First-principles data

compound & space group & method & density of states within about 0.2 eV of the Fermi level [states/eV per atom] \\
\hline
orthorhombic PdY & Cmcm, #63 & rev-vdW-DF2 & 0.668 \\